Calculated properties

Ti2ZnSn (I4/mmm) | HSE12 (remark: without LO-TO splitting) | highest zone-center phonon: 269 cm-1
orthorhombic Ti4CuAg (Cmmm) | SevenNet-0 (machine-learned potential) | volume: 16.4 Å³/atom
tetragonal AgCuZnGeTe4 (I-4), -1.5% isotropic strain within the (001) plane | PBEsol | lowest optical phonon at the zone centre (negative if imaginary): 39.41 cm⁻¹
monoclinic Rh8CoNi (P2/m) | r²SCAN (remark: doubtful) | highest zone-centre vibration of the computed cell: 266.2 cm⁻¹ | energy of mixing from Rh4Co and Rh4Ni in the R-3m structure: -4.415 meV/atom